DFT results

At the DFT (r2SCAN) level, the (101) facet of tetragonal AsOYZn [P4/nmm] (As termination above ZnO, from the bulk band edges) shows an ionisation energy of 4.9 eV.